Simulation summary

Q: What does r²SCAN give for β-Zn2V2O7 [C2/m] (remark: doubtful)?
A: The hole effective mass (harmonic mean over directions) is 2.394 m_0.

Task: estimate the GGA-PBE result for PtNiGeSi [Pm].
Answer: mean atomic volume 15 Å^3/atom